DFT results

With PET-OMat-S (machine-learned potential), we obtain for Hf3Si3N8 (R3) a Hill shear modulus of 78.60 GPa, a Hill-averaged Young's modulus of 203.0 GPa, an elastic modulus C11 of 234.4 GPa, an elastic modulus C12 of 100.4 GPa, an elastic modulus C13 of 112.7 GPa and an elastic modulus C33 of 377.9 GPa.
Calculations on Ge2BiSe3 (C2/m) with HSE06 hybrid DFT yield a calculated min. direct gap of 0.785 eV.
Calculations on Cs2TeAt6 (I4/mmm, #139) with DD-RSH-CAM yield a calculated energy gap of 1.73 eV.
With HSE06 hybrid DFT, we obtain for Hg3PbSe3Te (Pmm2, #25) a volume of 33.5 Å3/atom.